Calculations on rhombohedral Na₄Er₃TmSe₈ (#166) with r²SCAN+rVV10 yield an energy offset between the first and second valence bands of 0.00 eV.
With r²SCAN shifted to the HSE06 gap, we obtain for monoclinic wolframite-type copper tungstate (#13) a principal index of refraction at λ = 589 nm with vibration direction 3° from c of 2.27, a nb(589 nm) of 2.36 and an index of refraction at 589 nm approximately perpendicular to the bc-plane of 2.52.
With r²SCAN, we obtain for CaMg2Zn6 (P6/mmm) a Re εr at 633 nm wavelength of -25 and an absorptive part ε2 of the complex permittivity for 633 nm light of 19.
With r²SCAN, we obtain for orthorhombic SrPt₂In₅ (#71) an elastic constant C44 of 33.9 GPa, an elastic constant C55 of 30.6 GPa and an elastic constant C66 of 39.9 GPa.
With r²SCAN, we obtain for rhombohedral SrLa₂Zn₂Ga₂ (#166) a DOS at the Fermi level of 0.20 per eV per atom.
With r²SCAN+rVV10, we obtain for tetragonal Cs₂TlAg₃Cl₆ (#123) an average Cs Bader charge of 0.87 e, an average Tl Bader charge of 0.73 e, an average Ag Bader charge of 0.52 e and an average Cl Bader charge of -0.67 e.
Calculations on monoclinic SrPbBr₄ (#12) with r²SCAN+rVV10 yield a CBM effective mass of 0.64 m0.
Calculations on orthorhombic SrFeTa₂N₄ (#63) with r²SCAN yield a magnetization M of 0.0 μB per atom.